First-principles data

Within transition-state theory on r2SCAN+rVV10, the reaction O-H* + PCl3 → O-PCl2* + HCl on amorphous Al2O3 with 7.2 OH per nm² (1.11 nm² cell, gas at 10 Pa) (remark: this method missed its lab check on sticking probabilities; a lower path may exist; one patch of a glass that a learned potential made; other bonds change too; the slab has a lower form) is found to have a log10(k_rev/s⁻¹) at 250 °C of -6.0 and a log10 of the fraction of impinging molecules that react at 250 °C of -6.5.
Within B3LYP-D4/C-PCM, the aqueous oxidation of the Si-Si bond of Si(SiH3)2(OH)-SiH3 (a cluster model of silicon) by HO2⁻ (1 further explicit water, etchant at 1 mol/L, multistep oxidation) (remark: this method missed its lab check; with so few waters the separated reactants lie too high, so the etchant seems too reactive) is found to have a free energy rise between the two structures that determine the ωB97M-V barrier (25 °C) of 33.6 kJ mol⁻¹.
Within r2SCAN meta-GGA, diffusion of the Al self-interstitial along the Σ5 (210)[001] symmetric tilt grain boundary in CsCl-type RuAl (remark: not checked against measurements; the defect's lowest form includes an antisite, and might come apart) is found to have a segregation energy referenced to the identical defect in bulk RuAl (negative values favor segregation) of -3.27 eV.
Sb on Ce's site in ceria (CeO2) (Fm-3m) was studied in r2SCAN meta-GGA, where its distance between Sb and its nearest neighbor O in the +1 charge state equals 1.97 Å and its displacement of Sb from the lattice site in charge state +1 equals 0.19 Å.
30° Shockley partial dislocation with an S interstitial in Si (Fd3̄m, No. 227) (Burgers vector 1/6⟨112⟩, line along ⟨110⟩, glide plane (111), core structure: glide set, with its core atoms paired along the line, one defect per 15.4 Å of line) was studied in r2SCAN meta-GGA (remark: this method missed its lab check), where its binding energy to the dislocation (positive = attractive) at a Fermi level 0.14 eV above the VBM equals 1.82 eV and its binding energy to the dislocation (positive = attractive) at a Fermi level 0.73 eV above the VBM equals 1.82 eV.
Within RPBE on r2SCAN+rVV10 geometries, a shorted capacitor of polar (Pca21) Hf0.5Zr0.5O2 (111) between Ru(0001) electrodes (6 cation planes thick, ordered alloy, hcp Ru strained to fit the film, abrupt single-domain model, polarization counted from cubic fluorite, with W in place of all the outermost cations and 1 O added for each outermost cation at its top interface, polarized toward the top interface) (remark: not checked against measurements; the film became distorted at an interface) is found to have a change in electron barrier height at the top interface relative to the stoichiometric interface of -0.56 eV.
Within r2SCAN on HSE06 geometries, interstitial N in wurtzite AlN (P63mc) (charge +2, spin 1/2, about C1 symmetry, nucleus: N with 4 Al at 1.82 to 1.91 Å, 3.64 Å from the atom with the most spin) is found to have a CQ(¹⁴N) of -0.45 MHz and a Voronoi spin population of the atom of 0.030 electrons.
Within PBE0-D3(BJ)/SMD//B3LYP-D4 with 12 explicit outer waters, the aqueous equilibrium [Ge(C4H4O6)(OH)3(H2O)]⁻ ⇌ [Ge(C4H3O6)(OH)3]²⁻ + H2O + H⁺ (ligand, in any protonation state: L-tartrate) (remark: the same calculation in ωB97M-V/SMD missed its lab check; the method's mean absolute error on like measurements is 2.2 log units) is found to have a −log Ka at 25 °C of 4.2.
Interstitial hydrogen paired with interstitial fluorine (Hᵢ–Fᵢ) in m-HfO₂ (charge +1, spin 1/2, about C1 symmetry, nucleus: O with 3 Hf at 2.07 to 2.16 Å and 1 O at 2.23 Å, 2.23 Å from the atom with the most spin) was studied in HSE06 hybrid DFT, where its ¹⁷O isotropic hyperfine coupling constant equals -54.2 MHz, its oxygen-17 anisotropic hyperfine constant b, defined by A∥ = a + 2b equals -34.5 MHz, its ¹⁷O CQ equals -3.00 MHz, its ηQ equals 0.65, its Voronoi spin population of the atom equals 0.203 electrons and its s contribution to the site's PAW-sphere spin magnetisation equals 0.008 electrons.
Within harmonic transition-state theory on RPBE//rev-vdW-DF2, NO* → N* + O* on Al/Rh-terminated RhAl(110) is found to have a log10(kf/s⁻¹) at 200 °C of 4.5, a log10(kf/s⁻¹) at 300 °C of 5.8, a log10(kf/s⁻¹) at 400 °C of 6.8 and a common logarithm of the rate constant of the back reaction in s⁻¹ per site, at 300 °C and unit coverages of -8.4.
Within HISS, a near-interface O vacancy with 2 N substituted for 2 O beside it, for amorphous SiO₂ on amorphous InGaZnO₄ (depth in a-InGaZnO₄ = 1.3 Å, relative to interface 1) (remark: one site in one model; one charge is only metastable; the glass itself may hold the carrier; the same calculation in HSE06 missed its lab check) is found to have an ε(0/-1) − E_VBM, a-InGaZnO₄ of 4.50 eV and an ε(0/-2) − E_VBM, a-InGaZnO₄ of 3.96 eV.
Within ωB97M-V/SMD//B3LYP-D4 with 12 explicit outer waters, the aqueous equilibrium [AsCl2(OH)] + Cl⁻ + H⁺ ⇌ [AsCl3(H2O)] (remark: not checked against measurements, and ωB97M-V/SMD's mean absolute error on binding constants is 1.8 log units) is found to have a log10(Keq) at T = 25 °C of -8.0 and a ΔrG° at 25 °C of 45.9 kJ mol⁻¹.
Zr5GeSb3 (P63/mcm) (r2SCAN structure) was studied in HSE06 hybrid DFT, where its ρ₀λ product along a (constant mean free path approximation) equals 32.4 ×10⁻¹⁶ Ω m², its ρλ along the c axis at constant λ equals 17.6 ×10⁻¹⁶ Ω m² and its resistivity times electron mean free path (same λ for all states, from the directional mean of the conductivity) equals 25.3 ×10⁻¹⁶ Ω m².
An F atom (bonded to Ta of the surface; one of 2 alike) of reacted octafluorocyclobutane (split into C4F6 (on Ta) and 2 × F (on Ta)) on uncovered, distorted (100) face of TaN in its cubic phase (at a coverage of 0.65/nm²) was studied in r2SCAN+rVV10 (remark: the thin slab distorts; the surface is metastable, as it has a lower form; other products may be lower), where its fluorine–tantalum bond distance to the surface equals 1.92 Å and its vertical distance above the highest heavy atom of the adsorbate-free surface equals 1.4 Å.
A substitutional titanium impurity at the zirconium site (Ti_Zr) in monoclinic ZrO₂ (P2₁/c, No. 14) (charge -2, spin 1, about C1 symmetry, nucleus: O with 3 Zr at 2.10 to 2.22 Å and 1 Ti at 2.25 Å, 2.25 Å from the atom with the most spin) was studied in DD-PBE0 on HSE06 geometries, where its ¹⁷O isotropic hyperfine coupling constant equals 1.43 MHz, its oxygen-17 anisotropic hyperfine constant b, defined by A∥ = a + 2b equals -1.35 MHz, its ¹⁷O CQ equals 0.36 MHz and its Voronoi spin population of the atom equals 0.039 electrons.
intermetallic Ca₂Pd₂Ag (Immm, No. 71) (crystal structure from r²SCAN, cell edges a, b, c in order of increasing length) was studied in LAK + Boltzmann transport with a constant mean free path (remark: the same calculation in r2SCAN missed its lab check), where its normal Hall coefficient at 295 K (low field along a, negative for n-type conduction) equals -2.97 ×10⁻¹⁰ m³/C, its ordinary Hall coefficient R0 at 295 K in a weak field parallel to b (negative for electron-like carriers) equals -4.57 ×10⁻¹⁰ m³/C, its ordinary part of the weak-field Hall coefficient at 295 K for H//c (RH < 0 if electron-like) equals -1.95 ×10⁻¹⁰ m³/C and its 295 K ordinary Hall coeff. (low field, avg. over directions, − for electrons, + for holes) equals -3.16 ×10⁻¹⁰ m³/C.
loss of one H atom from adsorbed AlH(CH₃)F to the surface, forming Al(CH₃)F* and H*, on Al-terminated Al₃Ta(110) was studied in rev-vdW-DF2 (remark: this method puts whole depositions too far uphill), where its reaction energy with each species adsorbed separately equals 0.64 eV.
tetragonal (P42/nmc) ZrO2 with La on 12.5% of the cation sites and compensating vacancies on 3.12% of the O sites, with the dopants filling adjacent cation planes in turn, normal to the polar phase's c axis (stress-free, Zr28La4O62 cell) was studied in r2SCAN meta-GGA (remark: the same calculation in r2SCAN+rVV10 missed its lab check; the tetragonal cell is distorted, and is tetragonal only on average), where its mean strain-clamped static permittivity, electronic plus ionic equals 39.6, its lowest eigenvalue of the clamped static dielectric tensor equals 33.0, its intermediate principal value of the clamped static dielectric tensor equals 42.4 and its largest principal static dielectric constant at fixed strain equals 43.3.
Within ωB97X-D3(BJ), gaseous CoCp(C2H4)⁻ (doublet, anion of: (cyclopentadienyl)(ethylene)cobalt) is found to have a Hirshfeld charge of the cobalt atom of -0.01 e, a charge on the Cp moiety from Hirshfeld population analysis of -0.52 e, a Hirshfeld partial charge on the coordinated ethylene of -0.47 e, a Co Hirshfeld spin population of 1.11, a sum of Hirshfeld atomic spin populations over the Cp ligand of 0.04 and a Hirshfeld spin population on the ethylene ligand of -0.15.
Within RPBE//rev-vdW-DF2, the reaction 2 Rh(CH2CHCH2)3(g) + 9 AlH3(N(CH3)3)(g) → Rh2Al9(s) + 9 N(CH3)3(g) + 9 C2H4(g) + 21/2 H2(g) (remark: this method missed its lab check, putting depositions too far uphill) is found to have a reaction energy (electronic) of -8.42 eV, a free energy change of the reaction at 200 °C, 1 bar of each gas of -19.96 eV, a free energy change of the reaction at 300 °C, 1 bar of each gas of -22.27 eV and a free energy change of the reaction at 400 °C, 1 bar of each gas of -24.57 eV.
An inhibitor layer of hexamethyldisilazane (bound by SiMe3(NHSiMe3) → Si2C6H18N* + ½ H2) on clean TiN(100) surface (surface cell area 1.78 nm², 0.6 molecules nm⁻²) was studied in r2SCAN+rVV10 (remark: its electronic state is in doubt), where its work function (WF) equals 2.94 eV.
Within rev-vdW-DF2, SiHF3 adsorbed on Si-terminated hexagonal MoSi2(10-11) (remark: this method missed its lab check) is found to have an adsorption energy, with more negative values meaning stronger binding of -0.24 eV and a reaction energy to form it from the gases HF, SiH₄ and H₂ of -4.15 eV.
Within ωB97M-V/C-PCM//B3LYP-D4, the hydrolysis of the Ge-H bond of Ge(SiH₃)₂(OH)-H (SiGe cluster model) in water (in neat water with 3 additional explicit waters, direct route without adduct formation) (remark: this method missed its lab check; ωB97M-V's barriers for Ge and SiGe are far above those from measured etch rates) is found to have an effective activation Gibbs energy at 25 °C (maximum rise above the lowest preceding minimum, reactants included) of 166.6 kJ mol⁻¹ and a base-10 logarithm of the per-bond Eyring rate (s⁻¹) in neat water at 25 °C of -16.4.
The reaction O-Sn(NMe2)3* + O3 → O-Sn(NMe2)2(NMeCH2-OOOH)* (oxidant's insertion; following O-H* + Sn(NMe2)4 → O-Sn(NMe2)3* + HNMe2; the grafted Sn is bonded to one O of the surface) on alpha-cristobalite SiO₂ (101) surface, single silanol coverage 4.9 /nm² (surface cell area 1.63 nm²) was studied in r2SCAN+rVV10 (remark: not checked against measurements; an electron probably moves on adsorption; the surface has already gained unpaired spins), where its E_ads of the unreacted molecule (negative = bound) equals -1.39 eV.